Simulation summary

Crystal & Symmetry & System & Theory & Remark & Result \\
\hline
Ge (germanium) & Fd$\bar{3}$m & ordered alloy with silicon at a site fraction x = 1/2 on the germanium sublattice, neutral GeSi supercell, space group F$\bar{4}$3m, uniaxial tension along [111], all other stress components relaxed & DFT-r2SCAN & - & strain perpendicular to both the pulling direction and [1$\bar{1}$0] at 1% axial extension -0.1 %; strain perpendicular to both the pulling direction and [1$\bar{1}$0] at 2.5% axial extension -0.3 %; strain perpendicular to both the pulling direction and [1$\bar{1}$0] at 5% axial extension -0.6 %; strain perpendicular to both the pulling direction and [1$\bar{1}$0] at 7.5% axial extension -0.8 %; strain perpendicular to both the pulling direction and [1$\bar{1}$0] at 10% axial extension -1.0 %; strain perpendicular to both the pulling direction and [1$\bar{1}$0] at 12.5% axial extension -1.1 % \\
amorphous InGaZnO4 & - & O atom (neighbours Ga at 1.92 Å (which has 6 O), In at 2.10 Å (6 O), In at 2.12 Å (6 O)), defect-free, quenched sample 6, 1 eV broadening, energy scale calibrated to ZnO's measured peak & r2SCAN with a full core hole & not checked against measurements; a learned potential made the glass & O K-edge XAS peak cross-section (1st of 3 peaks) 0.90 Mb; O K-edge absorption cross section at the 2nd of 3 peaks 0.66 Mb; photoabsorption cross-section σ at the 3rd of 3 O K-edge peaks 0.89 Mb \\
AlN(0001), with NH2 on three in four of the top Al atoms and NH3 on the rest, carrying the product of Ru(tmm)(CO)3 → Ru(tmm)(CO)2* + CO & - & reaction Ru(tmm)(CO)2* + H2 → Ru(tmm)(CO)2(H2) (which leaves the surface), at a gas pressure of 10 Pa, in a 1.00 nm² simulation cell & transition-state theory on r2SCAN+rVV10 & not checked against measurements; the polar slab has an unscreened field; the precursor's own reaction is doubtful & log10 of the site-normalised net rate (s⁻¹) at 150 °C, parallel reactions not considered -4.9; log10 of the site-normalised net rate (s⁻¹) at 250 °C, parallel reactions not considered -3.1; log10 of the site-normalised net rate (s⁻¹) at 350 °C, parallel reactions not considered -1.8; log10 of the site-normalised net rate (s⁻¹) at 450 °C, parallel reactions not considered -0.9 \\
NiSi (nickel monosilicide) & Pnma & suspended (010)-oriented film, 1.84 nm in thickness,, thickness 11 ML, temperature 300 K, current direction [100], resolved by atomic-sphere weights & DFT-r2SCAN & - & layer-resolved ballistic conductance fraction (layer 1 from the top, mixed Ni–Si plane) 12.0 %; layer-resolved ballistic conductance fraction (layer 2 from the top, mixed Ni–Si plane) 8.7 %; layer-resolved ballistic conductance fraction (layer 3 from the top, mixed Ni–Si plane) 8.1 %; layer-resolved ballistic conductance fraction (layer 4 from the top, mixed Ni–Si plane) 8.3 %; layer-resolved ballistic conductance fraction (layer 5 from the top, mixed Ni–Si plane) 8.6 %; layer-resolved ballistic conductance fraction (layer 6 from the top, mixed Ni–Si plane) 8.4 % \\
aqueous conversion of [MoO3Cl2(H2O)]²⁻ (octahedral, singlet) to [MoO2Cl2(OH)2]²⁻ (octahedral, singlet) & - & stoichiometry completed with H₂O(l) & ωB97M-V/SMD//B3LYP-D4 with 12 explicit outer waters and a learned potential's vibrations & not checked against measurements; unsure by about 10 kJ/mol & standard-state Gibbs free energy change (25 °C) 13.0 kJ/mol \\
C(CH$_2$CH$_3$)CH$_2$CH$_2$CH$_2$CH ring adsorbed on Ru(0001) & - & - & detailed balance with unit sticking on rev-vdW-DF2 & this method missed its lab check on binding energies & log10(k$_{des}$/s⁻¹) at 200 °C 0.8; log10(k$_{des}$/s⁻¹) at 300 °C 3.8; log10(k$_{des}$/s⁻¹) at 400 °C 5.9 \\
otherwise clean Si(001)-2×1 & - & reaction AsH2* → AsH* + H* (decomposition of an adsorbed fragment; the group's H moves to a surface Si atom that is two bonds from its site, and its As atom bonds to a surface Si atom that is two bonds from its site) at the two atoms of one dimer (Si-AsH2 and Si-H), 2.36 nm² cell & r2SCAN+rVV10 & this method missed its lab check on barriers; a bare dimer is flat rather than buckled in some state; a spin crossing wasn't calculated & reaction barrier 0.64 eV \\
wurtzite gallium mononitride & P6$_3$mc & complex of a Ga-site vacancy and a F interstitial defect, charge +1, spin 3/2, about C3v symmetry, nucleus: Ga with 4 N at 1.94 to 1.98 Å, 4.94 Å from the atom with the most spin & r2SCAN on HSE06 geometries & a state with opposed spins is lower; the ground state is unsure; the isotropic part lacks core polarization; in a test radical the isotropic part was over 25% off the all-electron value & isotropic hyperfine parameter a(⁶⁹Ga) -3.86 MHz; dipolar hyperfine coupling T(⁶⁹Ga) (A∥ = A$_{iso}$ + 2T) 0.39 MHz \\
monoclinic hafnium(IV) oxide & P2$_1$/c & H interstitial defect, charge -1, atom: O with 4 Hf at 2.09 to 2.30 Å, 2.2 Å from the defect & r2SCAN ΔSCF & such values missed their lab check & O 1s BE shift referenced to the same crystallographic site in the pristine host -0.56 eV; O 1s XPS chemical shift vs. the mean of all oxygen sites in the defect-free crystal -0.31 eV; initial-state contribution to the O 1s core-level shift relative to the same site in the perfect crystal -0.52 eV; final-state contribution to the O 1s core-level shift relative to the same site in the perfect crystal -0.04 eV \\
amorphous In-Ga-Zn-O (In:Ga:Zn = 1:2:1) & - & O atom (neighbours Ga at 1.84 Å (which has 5 O), Zn at 1.96 Å (4 O), In at 2.10 Å (5 O); 2.51 Å from the defect) at an O vacancy holding one H (charge -1; as H on metal; the missing O was bonded to 3 Ga; nearest metals In at 1.6 Å, Zn at 1.7 Å, In at 2.6 Å, Ga at 2.7 Å and Zn at 3.9 Å) & r2SCAN ΔSCF & not checked against measurements; a learned potential made the glass; metals trap two of the electrons, and in HSE06 such forms are almost never as stable as charge +1; without the cell's charged background, about 0.2 eV higher per unit of positive charge & O 1s core-level binding energy shift relative to the O average in the defect-free film -0.17 eV \\
CuAl & C2/m & (110) face, outer planes as cut: Al/Al/Al/Cu at depths of 0.0/0.5/0.9/1.4 Å, axes: 12.1 × 4.1 × 6.9 Å & r2SCAN+rVV10//rev-vdW-DF2 & not checked against measurements; the surface reconstructs far from this termination & surface energy per unit area (at mid-range chemical potentials) 1.64 J/m² \\
C40 niobium digermanide & - & r2SCAN-optimized geometry & DFT-r2SCAN & - & ρλ along the a axis at constant λ 17.5 ×10⁻¹⁶ Ω m²; resistivity–mean free path product for transport along c, constant-λ approximation 18.4 ×10⁻¹⁶ Ω m²; product of bulk resistivity and electron mean free path ρ$_{0λ}$ (constant λ, conductivity averaged over directions) 17.8 ×10⁻¹⁶ Ω m² \\
the gas-phase reaction SiH4 → SiH3 + H & - & - & PBE0-D3(BJ) & - & bond dissociation enthalpy, ΔH_298 365.3 kJ/mol; entropy change of the reaction at 298 K and 1 bar 127 J/(mol K) \\
wurtzite AlN with Sc on 16.7% of the cation sites & - & (0001) film at +1% biaxial strain, one quasi-random Al40Sc8N48 cell, uniform polarization reversal through the layered hexagonal structure & r2SCAN+rVV10 & - & spontaneous polarisation along c, taken as half the switched charge 117.8 μC/cm²; mean anion travel with respect to the cation sublattice 1.076 Å; effective anion charge averaged over the switching path -3.02 e \\
monoclinic Hf$_{0.5}$Zr$_{0.5}$O$_2$ (P21/c) with uncompensated O vacancies on 6.25% of O sites & - & σ = 0, single SQS configuration, Hf$_{16}$Zr$_{16}$O$_{60}$ & r2SCAN+rVV10 & not checked against measurements & orientationally averaged static dielectric constant, clamped cell 19.4; mean electronic dielectric constant 5.77; lowest principal clamped static permittivity ε^S 16.3; intermediate principal value of the clamped static dielectric tensor 19.8; largest principal low-frequency dielectric constant, clamped (fixed strain) 22.2 \\
molybdenite (moly disulfide) & P6$_3$/mmc & complex of C replacing S and a H interstitial defect, 2H polytype, at the measured lattice, charge -1, atom: S with 3 Mo at 2.40 Å and 1 C at 2.75 Å, 2.8 Å from the defect & r2SCAN ΔSCF & such values missed their lab check, which had only other elements & S 2p XPS chemical shift relative to the defect-free host -0.53 eV; initial-state contribution to the S 2p core-level shift relative to the perfect crystal -0.54 eV; final-state relaxation contribution to the S 2p BE shift from the perfect-lattice value 0.01 eV \\
Σ83 (735)[11-2] symmetric tilt grain boundary in bcc Mo & - & - & LAK + Landauer transport & the same calculation in r2SCAN missed its lab check & ASR (area-specific resistance) 0.867 fΩ m²; mean probability of electron backscattering at the interface 49.9 %; area-normalised Landauer conductance, G/A 0.5755 ×10¹⁵ S/m² \\
the gas-phase dissociative ionization e⁻ + Sn(OH) → Sn + OH⁺ + 2 e⁻ & - & - & B2GP-PLYP-D3(BJ)//ωB97X-D3(BJ) & not checked against measurements; an atom's spin-orbit lowering may be too small & thermodynamic threshold (T = 0 K) 16.66 eV \\
surface-bound Ti(CH$_3$NCH$_2$) on aluminum-terminated Al$_3$Ti(110) & - & - & r2SCAN+rVV10//rev-vdW-DF2 & the same calculation in rev-vdW-DF2 missed its lab check & formation energy taking Ti(s), CH$_4$(g), NH$_3$(g) and H$_2$(g) as the reference states 1.38 eV \\
the gas-phase oxidative addition Ru(chd)(CO)2 + H2O → RuH(chd)(OH)(CO)2 & - & chd: 1,3-cyclohexadiene & ωB97X-D3(BJ) & - & entropy of activation at 298 K with respect to the free reactants (singlet channel, 1 bar standard state) -151.6 J/(mol K); ZPE contribution to ΔH‡ relative to the separated reactants on the singlet surface -2.7 kJ/mol \\
benzotriazole adsorbed on bare θ-TaN(0001), ending in Ta & - & non-dissociative adsorption, θ = 1.12 nm⁻² & vdW-DF2 & the surface is metastable, as it has a lower form & shortest N-Ta bond length between adsorbate and surface 2.12 Å \\
fluorine substituting for oxygen in amorphous indium gallium zinc oxide (In:Ga:Zn = 5:1:3) & - & O site originally coordinated by Ga (1.88 Å) and three In (2.16, 2.18, 2.23 Å), E$_F$ at the CBM, referenced to ½F$_2$ and ½O$_2$ & HSE06 (relaxed in HSE06) & a learned potential made the glass; not checked against measurements; one site in one model; includes a lasting rearrangement of the glass & formation energy at charge -1 0.53 eV \\
Bi$_9$I$_2$ & P2$_1$/m & r2SCAN cell and atomic positions, with c > a > b & LAK + Boltzmann transport with a constant mean free path & not checked against measurements; without dispersion, so weakly bound layers or chains may lie too far apart & relative resistivity change in a transverse magnetic field (orbital effect, averaged over three axes, B times mean free path of 100 T nm) 3.8 %; relative resistivity change in a transverse magnetic field (orbital effect, averaged over three axes, B times mean free path of 1000 T nm) 99 %; orbital magnetoresistance with field parallel to current (average of three axes, B times mean free path = 100 T nm) 2.2 %; orbital magnetoresistance with field parallel to current (average of three axes, B times mean free path = 1000 T nm) 41 % \\
clean Ir(111) & - & N atom (bonded to 2 C and Ta, and to Ir of the surface; one of 3 alike) of intact adsorbed Ta(NMe2)5, adsorbed at a surface density of 0.98 × 10¹⁴ per cm² & r2SCAN ΔSCF on r2SCAN+rVV10 geometries & its lab check passed, but had no case like this; partly dissociated, with a bond stretched by over 18% & N 1s XPS peak position on a Fermi-referenced binding-energy scale calibrated with one measured line 398.51 eV \\
Si(001) with an overlayer of Si$_4$O$_5$N$_2$ & - & Si atom (bonded to 4 Si at 2.36 to 2.47 Å; 1.9 Å from the defect's centre; 5.9 Å into the Si from the interface) at a Si vacancy (charge -1; spin moment 1 μB; 5.1 Å into the Si from the interface) in a stack & PBEsol ΔSCF on HSE06 geometries & atoms' shifts narrowly missed their lab check; one small model of the interface; the mean of any spin-split line; atoms move off their sites; the defect has rebonded away from its first site; the frozen core made Si's shifts 12% too large in test molecules & silicon 2p core-electron binding energy relative to its average inside the Si with the defect absent -0.27 eV \\
gaseous MoO3 & - & name: molybdenum trioxide & binary-encounter-Bethe (BEB) theory on Hartree-Fock orbitals with an ωB97M-V threshold & not checked against measurements; Hartree-Fock's electronic state may differ from DFT's & total cross section for ionization by electron impact at 100 eV 7.77 Å²; total cross section for ionization by electron impact at 200 eV 6.79 Å²; total cross section for ionization by electron impact at 500 eV 4.31 Å²; total cross section for ionization by electron impact at 1000 eV 2.70 Å² \\
α-quartz silicon(IV) oxide & - & Cu interstitial defect, minimum-energy configuration at every charge state & DFT-HSE06 & not checked against measurements & double donor level (+2/+1) above E$_v$ 1.35 eV \\
4H-carborundum & P6$_3$mc & complex of B replacing Si and a native C interstitial, 4H polytype, charge -1, Cs symmetry, local vibrational mode: the 2nd highest of 3 & DFT-r2SCAN & - & change in harmonic wavenumber when the defect's boron-11 atom is replaced by boron-10 25.2 cm^-1; harmonic wavenumber shift on replacing ¹²C with ¹³C at a neighboring site 1.57 Å from the defect B atom -12.8 cm^-1 \\
(0001)-oriented β-Si$_3$N$_4$ with surface concentrations of 6.0 × 10¹⁴ NH$_2$/cm² and 6.0 × 10¹⁴ NH/cm² & - & C atom (in C10H24MoN3; bonded to N and 3 C; one of 2 alike) of the adsorbed product of the step N-H* + Mo(NtBu)2(NMe2)2 → N-Mo(NtBu)2(NMe2)* + HNMe2, adsorbed at a surface density of 0.67 × 10¹⁴ per cm² & PBEsol ΔSCF on r2SCAN+rVV10 geometries & not checked against measurements; the product may have lower forms & core-level C 1s binding-energy shift (relative to C bonded to N and 3 C in gaseous Mo(NtBu)2(NMe2)2) -0.81 eV \\
gaseous FeCl(CO)4 & - & name: tetracarbonylchloroiron & binary-encounter-Bethe (BEB) theory on Hartree-Fock orbitals with an ωB97M-V threshold & not checked against measurements; Hartree-Fock's electronic state may differ from DFT's & total cross section for ionization by electron impact at 70 eV 14.7 Å²; total cross section for ionization by electron impact at 100 eV 15.2 Å²; total cross section for ionization by electron impact at 200 eV 13.3 Å²; total cross section for ionization by electron impact at 500 eV 8.49 Å²; total cross section for ionization by electron impact at 1000 eV 5.34 Å² \\
Ga-doped wurtzite Al$_{0.67}$Sc$_{0.33}$N with Ga on 16.7% of cation sites & - & (0001)-oriented film at -3% biaxial strain, single Al$_{24}$Sc$_{16}$Ga$_8$N$_{48}$ special quasirandom structure & r2SCAN+rVV10 & - & V/N$_{cation}$ 22.72 Å³; ratio of lattice constants c/a 1.644; mean wurtzite internal parameter u 0.3780; (σ$_{xx}$ + σ$_{yy}$)/2 with z along the plane normal, tensile positive -10.1 GPa \\
gaseous ZnEt2(PMe3) & - & name: diethyl(trimethylphosphine)zinc & ωB97M-V without VV10//ωB97X-D3(BJ) & not checked against measurements & mean electronic polarisability at zero frequency 21.4 Å³ \\